Simulation summary

Cd$_3$HgSe$_2$Te$_2$ (Pmm2, #25), -3% biaxial strain in the (001) plane, other dimensions held; PBE+D3; strain energy E$_s$ 18.52 meV per atom; mean in-plane normal stress in the tension-positive convention -3.319 GPa
GaAlO3 (R32), -3.6% biaxial strain in the (10-10) plane, other dimensions held; MACE-MPA-0 (machine-learned potential); strain energy E$_s$ 41.97 meV per atom; mean in-plane normal stress in the tension-positive convention -21.61 GPa
ordered Cd$_{0.5}$Hg$_{0.5}$S (R3m, #160), +2.4% biaxial strain in the (0001) plane; r2SCAN; strain energy E$_s$ 8.518 meV per atom; mean in-plane normal stress in the tension-positive convention 2.279 GPa
CdZn3O4 (Cm), +1% biaxial strain in the (100) plane; PBEsol; strain energy E$_s$ 1.371 meV per atom; mean in-plane normal stress in the tension-positive convention 1.698 GPa